DFT results

## hydroxylated (0001) slab of wurtzite ZnO (bridging OH: 5.6 nm⁻²), surface Zn atom (bonded to 3 O, and to O of the adsorbate; 1.4 Å below the adsorbate-free surface's top heavy atom) beside the adsorbed product of the step OH* + MeOH → OMe* + H2O, surface coverage 0.92 nm⁻²
HSE06 ΔSCF on r2SCAN+rVV10 geometries results
remark: the slab has an unscreened polarization field; the slab's own field lowers the top's lines by roughly 0.2 eV against the substrate's; its calibration, in a metal, may not carry over; the product may have lower forms
Zn 2p3/2 BE (vs. E_vac of the adsorbate-free surface, one-point calibration to experiment): 1024.40 eV